[GGA-PBE] MgAgAs-type SnAuLu, (110) surface, slab thickness = 4.7 Å: ionization potential = 3.83 eV
[r²SCAN] Zr2Ti3N5 (R-3m), neutral Zr-on-Ti antisite (site 1 of 2), 40-atom cell: mean outward NN displacement Δr around the defect = 0.061 Å, largest atomic shift in the host crystal = 0.065 Å
[GGA-PBE] monoclinic ordered SrHf0.5Zr0.5S2O (#12) (remark: doubtful): directionally averaged hole effective mass (harmonic mean) = 0.710 m0
[r2SCAN+rVV10] rhombohedral Bi2Te3 (#166): directionally averaged hole effective mass (harmonic mean) = 0.166 m0; vs experimental value: hole mass 0.2 m_e (300 K)
[r²SCAN] orthorhombic W3CrC2N2 (#42), neutral W monovacancy (next to 4 C and 2 N), (001) biaxial strain ε = -2.4% (indexed on the ordered crystal's axes), 24 atoms per cell: N(E) within ~0.4 eV of E_F = 0.242 states/eV per atom, spin polarization near the Fermi level = -0.44 %, total spin moment per cell = 2.127 μ_B, highest spin moment of any atom = 1.247 μ_B
[GGA-PBEsol] GaF3 (R-3c), Co substituting for Ga, 1 in 8: total spin moment per cell = 4 μ_B, highest spin moment of any atom = 3.114 μ_B
[GGA-PBEsol] HfZrO4 (P21/m): cell length a = 6.277 Å, lattice parameter b = 3.576 Å, unit cell dimension c = 6.278 Å, ρ = 8.402 g cm⁻³, mean nearest-neighbor separation = 2.069 Å, ∠(a, c) of the conventional cell = 110.6 deg
[PET-OMat-S (machine-learned potential)] half-Heusler BiCoZr, (110) surface, slab thickness = 8.8 Å: E_surf = 1.36 J/m^2